crystal	case	method	minimum Hf(molecule)–H(surface) distance [Å]
H-passivated Si(100)-2×1 with each dimer atom bonded to one H	HfCl4 adsorbed, 1.18 nm² surface unit cell	r2SCAN+rVV10	2.32